[LDA against the same mixture] N6Sr (space group No. 70), compare: mixture: LDA decomposition energy (compound minus competing-phase mixture) = -76 meV atom⁻¹
[LDA against the same mixture] Cu3Sb4Zr3 (space group No. 220), compare: mixture: LDA decomposition energy (compound minus competing-phase mixture) = 183 meV atom⁻¹
[LDA against the same mixture] BaGe3 (space group No. 194), compare: mixture: LDA decomposition energy (compound minus competing-phase mixture) = -8 meV atom⁻¹
[LDA against the same mixture] fluorite-type Ga2Pt, compare: mixture: LDA decomposition energy (compound minus competing-phase mixture) = -17 meV atom⁻¹
[LDA against the same mixture] NbPdZn2 (space group Fm-3m), compare: mixture: LDA decomposition energy (compound minus competing-phase mixture) = 226 meV atom⁻¹
[LDA against the same mixture] H3TaV (space group No. 129), compare: mixture: LDA decomposition energy (compound minus competing-phase mixture) = 17 meV atom⁻¹
[LDA against the same mixture] AlFe2Ru (space group No. 216), compare: mixture: LDA decomposition energy (compound minus competing-phase mixture) = 203 meV atom⁻¹
[LDA against the same mixture] Sn2AsS (space group R-3m), compare: mixture: LDA decomposition energy (compound minus competing-phase mixture) = 58 meV atom⁻¹